- hexafluoroacetylacetone (enol) adsorbed on amorphous SiO2 with 4.1 Si-CH3 per nm², coverage 0.69 per nm², intact: r2SCAN+rVV10 (remark: not checked against measurements; one small patch, and a learned potential made the glass; at best metastable, as a reacted form is lower in r2SCAN+rVV10) electronic adsorption energy ΔE_ads, exothermic negative -0.72 eV
- SiHCl₃ on Si(100)-(2×1) where every dimer carries one NH₂ on one atom and one H on the other, the NH₂ always on the same side of the row, coverage 0.85 per nm², intact: rev-vdW-DF2//r2SCAN+rVV10 (remark: not checked against measurements; distant slab atoms move, so it may depend on the cell's size) electronic adsorption energy ΔE_ads, exothermic negative -0.44 eV
- CH₄ adsorbed on an amorphous Al₂O₃ surface carrying 7.2 F per nm², coverage 0.90 per nm², intact: ωB97M-V//r2SCAN+rVV10 (remark: not checked against measurements; one small patch, and a learned potential made the glass; the surface is metastable, as it has a lower form) electronic adsorption energy ΔE_ads, exothermic negative -0.29 eV
- GaMe3 adsorbed on fluorinated monoclinic HfO2(-111), with 18.3 F per nm², coverage 0.76 per nm², intact: rev-vdW-DF2//r2SCAN+rVV10 (remark: not checked against measurements; the surface is metastable, as it has a lower form) electronic adsorption energy ΔE_ads, exothermic negative -0.43 eV